CdGa2Li (space group P2/m), V(Ga)^{×} (site 2 of 2), 24-atom cell, from the pure elements by MACE-MPA-0 (machine-learned potential) => energy of formation 0.36 eV
Ge3Si5Sn4 (space group Cm), V(Si)^{×} (site 1 of 5), 36-atom cell, from the pure elements by PET-OMat-S (machine-learned potential) => energy of formation 1.40 eV
IrAl (space group P3m1), neutral Al vacancy (site 3 of 4), under -3% of biaxial strain in the (0001) plane, 32-atom cell, Ir-rich by r2SCAN => energy of formation 0.60 eV
ordered HgTe0.75Se0.25 (space group P-43m), Se(Te)^{×}, 32-atom cell, from the pure elements by MACE-MPA-0 (machine-learned potential) => energy of formation -0.01 eV
beta-W-type InNb3, In(Nb)^{×}, 32-atom cell, In-rich by PET-OMAD-S (machine-learned potential) => energy of formation 0.08 eV
ordered PtSe1.5Te0.5 (space group P-3m1), Se(Pt)^{×} (site 1 of 3), 36-atom cell, from the pure elements by PBE+D3(BJ) => energy of formation 1.47 eV
BiGeSbSe4, Se(Ge)^{×} in a sheet, 28-atom cell, from the pure elements by rev-vdW-DF2 => energy of formation 1.02 eV
Al3CuPt (space group P3m1), Cu(Pt)^{×}, 30-atom cell, from the pure elements by MACE-MPA-0 (machine-learned potential) => energy of formation 2.14 eV
Au4KSn2 (space group I4/mcm), V(Sn)^{×}, 28-atom cell, from the pure elements by PW91 (remark: doubtful: it includes the strain energy of another functional's geometry) => energy of formation 1.42 eV
GeSb4SnTe8 (space group C2/m), V(Sb)^{×} (site 2 of 2), 42-atom cell, from the pure elements by rVV10 (remark: doubtful) => energy of formation 1.45 eV
Cd6S3SeTe2 (space group P3m1), V(S)^{×} (site 1 of 3), 36-atom cell, from the pure elements by PET-OMat-S (machine-learned potential) => energy of formation 2.46 eV
ordered Cd0.2Hg0.8S (space group I-4m2), Hg(i)^{×}, 30-atom cell, from the pure elements by LDA (remark: doubtful: it includes the strain energy of another functional's geometry) => energy of formation 1.76 eV